crystal, symmetry, functional, remark, result
In2AlGaSe4, Pm, r2SCAN, -, m_e* 0.27 m₀
Y6CSe5, "C2/m, monoclinic", r2SCAN+SOC, doubtful: it includes the strain energy of another functional's geometry, E_f -1.9 eV atom⁻¹